Computed values

* CaNi$_3$Ga$_2$ [P6/mmm]: r²SCAN+rVV10 bulk modulus B$_0$ 125 GPa